First-principles data

The (20-1) surface of Ti4N5 [P-1] was studied in DFT (r2SCAN), where its E_surf equals 1.3 J/m2.
Within DFT (r2SCAN), the (201) facet of Zr10C9 [C2/c] is found to have an E_surf of 1.8 J/m2.
Within DFT (r2SCAN), the (31-1) facet of Hf3Zr3O10Se2 [Pc] (remark: may be polar) is found to have an E_surf of 1.2 J/m2.
Within r²SCAN+rVV10, the (101) facet of Li2InBS3 [Pnma] is found to have an E_surf of 0.4 J/m2.
The (211) surface of TiGe2O6 [P42/mnm] was studied in DFT (r2SCAN), where its E_surf equals 1.0 J/m2.
The (111) facet of Hf2Pt2SnGe [I-42d] was studied in r²SCAN+rVV10 (remark: may be polar), where its E_surf equals 2.2 J/m2.
The (150) facet of CrB-type tantalum monoboride was studied in DFT (r2SCAN), where its E_surf equals 3.7 J/m2.
Within DFT (r2SCAN), the (100) facet of CaSc2S4 [Pnma] is found to have an E_surf of 0.6 J/m2.
Within DFT (r2SCAN), the (110) facet of Ag24Cd7O32 [I23] is found to have an E_surf of 1.0 J/m2.
The (0001) facet of TbGeSe3 [R-3] was studied in r²SCAN+D4, where its E_surf equals 0.1 J/m2.
Within r²SCAN+rVV10, the (210) facet of CuHgTeI [Pmma] is found to have an E_surf of 0.3 J/m2.
The (110) facet of IrCu2Zn [Cmcm] was studied in DFT (r2SCAN), where its E_surf equals 1.6 J/m2.
Within DFT (r2SCAN), the (100) facet of Zr3NbAs4 [Pm-3m] is found to have an E_surf of 0.7 J/m2.
The (0001) surface of Hf7C6O2 [P-3m1] was studied in DFT (r2SCAN), where its E_surf equals 0.0 J/m2.
The (11-1) surface of Dy16O23(O2) [P1] was studied in DFT (r2SCAN), where its E_surf equals 1.1 J/m2.
Within DFT (r2SCAN), the (110) facet of CaCdBe(SeO4)F4 [I-4m2] is found to have an E_surf of 0.5 J/m2.
The (02-21) surface of Rh3Te8 [R-3] was studied in r²SCAN+rVV10, where its E_surf equals 0.8 J/m2.
Within DFT (r2SCAN), the (113) facet of Bi2Ti2O7 (bismuth pyrotitanate) [P41212] is found to have an E_surf of 0.8 J/m2.
Within DFT (r2SCAN), the (11-23) facet of Hf2TiW3 [P63/mmc] is found to have an E_surf of 2.8 J/m2.
Within DFT (r2SCAN), the (100) surface of Sr5Cu12SnSi6Se24 [C2] is found to have an E_surf of 0.7 J/m2.
The (100) facet of Ca5MgMn11BeP12 [P1] was studied in DFT (r2SCAN), where its E_surf equals 1.0 J/m2.
Within r²SCAN+U, the (010) surface of NaLi3MoO5 [P-1] is found to have an E_surf of 0.5 J/m2.
Within DFT (r2SCAN), the (331) facet of ordered In0.5Al0.5F3 [Fm-3m] is found to have an E_surf of 0.9 J/m2.
Within r²SCAN+rVV10, the (0001) surface of Ti3C2Bi2 [R-3m] is found to have an E_surf of 0.2 J/m2.